When Ag₄Bi in Ccce (under an applied pressure of 1.5 GPa) is calculated with r²SCAN, the N(E) within ~0.2 eV of E_F is 0.299 states/eV per atom.

We ran RPBE on CoCuAl₂ in P4/mmm (fixed RhCuAl₂ cell) and found that its N(E) within ~0.2 eV of E_F is 0.330 states/eV per atom, its avg. Fermi velocity v_F is 6.577 10⁵ m/s, its spin polarization around the Fermi energy is 1.47 % and its largest atomic spin magnetic moment is 0.641 μB.

When SiPt in I4̄m2 is calculated with DFT-LDA, the N(E) within ~0.2 eV of E_F is 0.463 states/eV per atom.

When SiSn in Fm3̄m is calculated with r²SCAN, the N(E) within ~0.2 eV of E_F is 0.512 states/eV per atom, the avg. Fermi velocity v_F is 12.93 10⁵ m/s, the isotropic shear modulus μ (Hill approximation) is 28.08 GPa, the Young's modulus E in the Hill approximation is 74.64 GPa, the total-energy difference E − E_P3m1 is 284.0 meV atom⁻¹ and the Hill-averaged Poisson ratio is 0.329.

We ran PBE+D3(BJ) on alpha-SnO and found that its N(E) within ~0.2 eV of E_F is 0.036 states/eV per atom.

When MnS in P63/mmc is calculated with GGA-PBEsol (remark: not the ground state; doubtful), the N(E) within ~0.2 eV of E_F is 0.594 states/eV per atom and the largest atomic spin magnetic moment is 1.948 μB. In the lab, MnS (α, Fm-3m) shows an ordered moment of 5 μB (for Mn, 4.2 K).

When GdPd in Cmcm ([010] axis strained uniaxially by -1.5%) is calculated with GGA-PBEsol, the N(E) within ~0.2 eV of E_F is 0.745 states/eV per atom, the avg. Fermi velocity v_F is 4.341 10⁵ m/s, the spin polarization around the Fermi energy is -12.43 %, the largest atomic spin magnetic moment is 6.837 μB, the strain energy is 1.201 meV atom⁻¹ and the uniaxial stress (+ tensile, − compressive) is -1.153 GPa.

We ran r2SCAN+rVV10 on GeSi₃C₄ in Pmm2 (under an applied pressure of 1 GPa) and found that its N(E) within ~0.2 eV of E_F is 0.170 states/eV per atom.

We ran AM05 on CaBAs in C2/m and found that its N(E) within ~0.2 eV of E_F is 0.744 states/eV per atom.

We ran vdW-DF-C09 on Fe5Co4Pd in P4/mmm (-2% biaxial strain in the (001) plane) (remark: doubtful: the k-mesh, or the interpolation on it, may be too coarse) and found that its N(E) within ~0.2 eV of E_F is 0.748 states/eV per atom and its spin polarization around the Fermi energy is -56.26 %.

When ZrNbO4 in P4/mmm is calculated with GGA-PBEsol, the N(E) within ~0.2 eV of E_F is 0.742 states/eV per atom.

When Cu₂TlSe₂ in I4/mmm (fixed Ag₂TlSe₂ cell) is calculated with r²SCAN, the N(E) within ~0.2 eV of E_F is 0.673 states/eV per atom.

When LiLaZn4Ge4 in P4mm (on the lattice of LiLaAu4Ge4) is calculated with GGA-PBEsol, the N(E) within ~0.2 eV of E_F is 0.219 states/eV per atom.

We ran r²SCAN on ScB₅P in P4mm (fixed SmB₅P cell) and found that its N(E) within ~0.2 eV of E_F is 0.383 states/eV per atom.

We ran MS2 on Ta₂S₅ in Cmmm and found that its N(E) within ~0.2 eV of E_F is 0.523 states/eV per atom.

We ran DFT-LDA on PdNiSi in P6̄2m ([0001] axis strained uniaxially by +4.5%) and found that its N(E) within ~0.2 eV of E_F is 0.271 states/eV per atom.

When Pd₃Cu₃Sn₂ in R3m is calculated with GGA-PBEsol, the N(E) within ~0.2 eV of E_F is 0.344 states/eV per atom.

We ran rev-vdW-DF2 on MoReTe₄ in P6̄m2 and found that its N(E) within ~0.2 eV of E_F is 0.616 states/eV per atom, its spin polarization around the Fermi energy is 16.40 % and its largest atomic spin magnetic moment is 0.374 μB.

We ran r²SCAN on YPt₅ in P6/mmm (remark: doubtful) and found that its N(E) within ~0.2 eV of E_F is 0.590 states/eV per atom.

We ran GGA-PBEsol on MoO₂ in P4₂/mnm (fixed HfO₂ cell) and found that its N(E) within ~0.2 eV of E_F is 0.942 states/eV per atom.

When a sheet of Au2Te2Se is calculated with LDA (VWN) (remark: doubtful), the N(E) within ~0.2 eV of E_F is 0.533 states/eV per atom.

We ran rev-vdW-DF2 on In₄C₂Sn in R3m and found that its N(E) within ~0.2 eV of E_F is 0.299 states/eV per atom.

When Rh₃Cu₃Ni₂ in R3̄m is calculated with GGA-PBE, the N(E) within ~0.2 eV of E_F is 1.407 states/eV per atom, the spin polarization around the Fermi energy is -26.13 % and the largest atomic spin magnetic moment is 0.470 μB.

When CsCl-type RuSi in Pm3̄m is calculated with r²SCAN (remark: doubtful), the N(E) within ~0.2 eV of E_F is 0.104 states/eV per atom.

We ran r2SCAN+rVV10 on 1T-CrS₂ and found that its N(E) within ~0.2 eV of E_F is 0.537 states/eV per atom, its avg. Fermi velocity v_F is 3.691 10⁵ m/s, its spin polarization around the Fermi energy is 69.20 % and its largest atomic spin magnetic moment is 2.471 μB.

When Rh2Ni in P-3m1 is calculated with DFT-LDA, the N(E) within ~0.2 eV of E_F is 1.625 states/eV per atom, the avg. Fermi velocity v_F is 3.418 10⁵ m/s, the spin polarization around the Fermi energy is -6.67 % and the largest atomic spin magnetic moment is 0.199 μB.

We ran GGA-PBE on Ni₃Cu₃Sn₂ in Pm (biaxially strained by +1.5% in the (001) plane) and found that its N(E) within ~0.2 eV of E_F is 0.537 states/eV per atom, its strain energy is 3.608 meV atom⁻¹ and its average in-plane stress (tensile positive) is 2.838 GPa.

We ran GGA-PBE on MgEu in Pm3̄m ([001] axis strained uniaxially by -2%) (remark: doubtful) and found that its N(E) within ~0.2 eV of E_F is 1.631 states/eV per atom and its spin polarization around the Fermi energy is 56.47 %.

We ran r²SCAN on AgInCuSn in Pm (under an applied pressure of 6 GPa) and found that its N(E) within ~0.2 eV of E_F is 0.307 states/eV per atom.

When In₃Te₂S in I4/mmm (under an applied pressure of 6 GPa) is calculated with SCAN, the N(E) within ~0.2 eV of E_F is 0.377 states/eV per atom.

We ran r²SCAN on Ba2BiTaO6 in P4/mmm and found that its N(E) within ~0.2 eV of E_F is 0.089 states/eV per atom.

When Ni₄GeSi₃ in Pm is calculated with r²SCAN, the N(E) within ~0.2 eV of E_F is 0.248 states/eV per atom.